First-principles data

We ran PBEsol+D3(BJ) on the (10$\bar{1}$1) face of intermetallic AgSnBi in R$\bar{3}$m, rhombohedral (11.5 Å thick layer) and found that its work function φ is 4.4 eV. We ran BLYP on the (111) face of thallium rhenium chloride Tl$_2$ReCl$_6$ in Fm$\bar{3}$m, cubic (11.2 Å thick layer) (remark: not the ground state) and found that its maximum site-projected spin moment is 2.100 Bohr magnetons. When the (11$\bar{2}$0) face of lanthanum lutetium oxide LaLuO$_3$ in P3m1, trigonal (5.6 Å thick layer) is calculated with AM05, the ionisation energy is 3.6 eV. When a P atom occupying a Bi lattice site in intermetallic SrPd$_2$Bi in R$\bar{3}$m, rhombohedral (on 1 of 8 sublattice sites) is calculated with r2SCAN, the substitutional energy is -0.1 eV. When the cobalt carbide Co$_2$C in Pnnm, orthorhombic is calculated with LDA, the average DOS within approximately ±0.2 eV of the Fermi level is 0.934 states/eV per atom. When the (100) surface of NaPSe3 in P-1 (17.6 Å film) is calculated with HSE06, the E$_{surf}$ is 0.1 J/m2. We ran r2SCAN on the (10$\bar{1}$0) face of hafnium copper silicide Hf$_3$Cu$_4$Si$_2$ in P$\bar{6}$2m, hexagonal (10.8 Å thick layer) and found that its average nearest-neighbour interatomic distance is 2.481 Å, its slab thickness between the outermost nuclei is 9.517 Å and its minimum distance between any two atoms is 2.394 Å. We ran AM05 on the (100) face of intermetallic LaAuZn$_2$In in I$\bar{4}$m2, tetragonal (6.5 Å thick layer) (remark: doubtful: it includes the strain energy of another functional's geometry) and found that its E$_{surf}$ is 1.2 J/m2. We ran r2SCAN on the (11$\bar{2}$0) face of intermetallic Ru$_4$Rh$_3$Ni in P$\bar{6}$m2, hexagonal (5.4 Å thick layer) and found that its E$_{surf}$ is 3.0 J/m2. When intermetallic TiWCoPt in Pmmm, orthorhombic is calculated with r2SCAN+SOC, the average DOS within approximately ±0.4 eV of the Fermi level is 0.811 states/eV per atom. When the cobalt nickel silicide CoNiSi in Pnma, orthorhombic is calculated with MACE-MPA-0 (machine-learned potential), the volume is 11 A^3/atom. We ran PBEsol on intermetallic ScV$_4$Ru$_5$ in P4/mmm, tetragonal and found that its c$_{33}$ is 335.9 GPa, its c$_{44}$ is 101.2 GPa, its Poisson's ratio (Hill) is 0.325, its v$_L$ (polycrystal) is 6.322 km/s, its polycrystalline shear wave velocity is 3.222 km/s and its θ$_D$ from the mean sound velocity is 449.7 K.